Computed values

tetragonal PdCuSi$_{2}$ (P4/mmm, #123) / MACE-MPA-0 (machine-learned potential) / V/N 13.5 Å^3/atom
ZnIn3PTeSe3 (P1) / BEEF-vdW / heat of formation -0.47 eV atom⁻¹
Cs2TiBr5I (I4mm) / optPBE-vdW (remark: doubtful) / electron effective mass 2.19 m0
MoN2 (P63/mmc), +2.4% uniaxial strain along [1-100], other dimensions held / HLE17 / computed E$_{g}$ 0.97 eV
monoclinic Ag$_{2}$CdSiSeTe$_{3}$ (Cm, #8), -3.6% biaxial strain parallel to (100) / PET-OMat-S (machine-learned potential) (remark: without LO-TO splitting) / top zone-centre optical mode 375 cm⁻¹
trigonal Pd$_{3}$AgCu$_{2}$ (P$\bar{3}$m1, #164), sheared by +2.4% between the [11$\bar{2}$0] and [0001] axes / EAM (force field) (remark: without LO-TO splitting) / top zone-centre optical mode 235 cm⁻¹
tetragonal RuNiAgAl$_{2}$ (I4mm, #107), biaxially strained by +2.25% in the (001) plane, cell otherwise fixed / DFT-PBEsol / electron-phonon resistivity at 300 K 12.6 μΩ-cm
trigonal Rb$_{3}$ClBr$_{2}$ (P$\bar{3}$m1, #164) / PBEsol+SOC / electron effective mass 0.38 m0
MgCa2S3 (Immm) / DFT-HSE06 / heat of formation -2.04 eV atom⁻¹
Ba2LaAsO6 (Fm-3m) / PET-OMat-S (machine-learned potential) / longitudinal wave velocity of the polycrystalline aggregate 5.679 km s⁻¹ / polycrystalline transverse sound velocity 3.060 km s⁻¹ / Debye temperature Θ$_{D}$ from the average sound velocity 409.5 K
orthorhombic KNa$_{2}$ZnH$_{5}$ (Immm, #71), biaxially strained by -1.5% in the (001) plane, cell otherwise fixed / DFT-PBEsol / strain energy E$_{s}$ 1.449 meV per atom / mean in-plane stress (negative in compression) -1.259 GPa
tetragonal CrAl$_{3}$ (I4/mmm, #139) / HISS (remark: not the ground state; doubtful) / wavenumber of the lowest-lying optical phonon at the Brillouin zone centre (negative if imaginary) 219.4 cm⁻¹
tetragonal TiPtHg (P4/nmm, #129) / DFT-PBEsol (remark: without LO-TO splitting) / top zone-centre optical mode 263 cm⁻¹
monoclinic In$_{2}$GaAsSb$_{2}$ (Cm, #8) / TASK / N(E) within ~0.2 eV of E$_{F}$ 0.345 states/eV per atom
tetragonal WPt$_{3}$Zn$_{2}$ (P4/mmm, #123) / DFT-r2SCAN / N(E) within ~0.2 eV of E$_{F}$ 0.390 states/eV per atom
rhombohedral MgAgCl$_{3}$ (R$\bar{3}$, #148) / DFT-r2SCAN / V/N 22.3 Å^3/atom
famatinite InGa$_{3}$As$_{4}$, at 3 GPa / DFT-PBEsol / V/N 23.0 Å^3/atom
monoclinic Al$_{4}$AsSbBi$_{2}$ (P2/m, #10), at 0.5 GPa / DFT-PBEsol / N(E) within ~0.2 eV of E$_{F}$ 0.433 states/eV per atom
cubic Ca$_{4}$Pd (Pm$\bar{3}$m, #221) / DFT-PBEsol / Poisson's ratio (Voigt–Reuss–Hill average) 0.277 / longitudinal wave velocity of the polycrystalline aggregate 4.309 km s⁻¹ / polycrystalline transverse sound velocity 2.392 km s⁻¹ / Debye temperature Θ$_{D}$ from the average sound velocity 241.6 K
cubic Ba$_{2}$TiPbO$_{6}$ (Fm$\bar{3}$m, #225) / DFT-PBEsol (remark: doubtful) / hole conductivity effective mass (directional harmonic mean) 1.167 m0
tetragonal Nb$_{2}$IrPt$_{5}$ (I4/mmm, #139), -3% axial strain in the [100] direction / r2SCAN+SOC / V/N 15.3 Å^3/atom
InGa4PBi4 (R3m), on the lattice of InGa4PSb4 / DFT-PBEsol (remark: without LO-TO splitting) / top zone-centre optical mode 315 cm⁻¹
rhombohedral MgSiSe$_{3}$ (R$\bar{3}$, #148) / GLLB-SC / computed E$_{g}$ 1.77 eV
MgScCo2Ni2 (Imm2) / DFT-PBEsol / heat of formation -0.30 eV atom⁻¹
Ta2TiN3 (Cm) / DFT-r2SCAN / average nearest-neighbor distance at the 6-coordinate Ti site 2.199 Å
monoclinic NaAuPbSe$_{2}$ (P2/c, #13) / DFT-PBEsol (remark: without LO-TO splitting) / top zone-centre optical mode 238 cm⁻¹
B19 TiPt (Pmma), +1.12% shear strain between [100] and [010] / MEAM (force field) / strain energy E$_{s}$ 0.517 meV per atom / τ$_{shear}$ 0.934 GPa
zinc-blende ZnSe / AFQMC / E$_{coh}$ per atom 2.866 eV atom⁻¹ [measured: cohesive energy 2.58 eV per atom (heats of formation)]
tetragonal Cs$_{2}$Rb$_{2}$OAt$_{2}$ (I4/mmm, #139) / DFT-r2SCAN / wavenumber of the lowest-lying optical phonon at the Brillouin zone centre (negative if imaginary) 27.12 cm⁻¹ / relative permittivity ε$_{r}$ (electronic contribution, averaged over directions) 3.030 / static refractive index n(0) averaged over directions 1.741
Sc4P3S (Cmmm) / DFT-PBEsol (remark: without LO-TO splitting) / top zone-centre optical mode 350 cm⁻¹
monoclinic AlBiO$_{3}$ (C2/m, #12), -1% biaxial strain parallel to (001) / SevenNet-0 (machine-learned potential) / wavenumber of the lowest-lying optical phonon at the Brillouin zone centre (negative if imaginary) 67.52 cm⁻¹
tetragonal K$_{2}$BaSrSb$_{2}$ (P$\bar{4}$m2, #115) / DFT (LDA) / V/N 41.4 Å^3/atom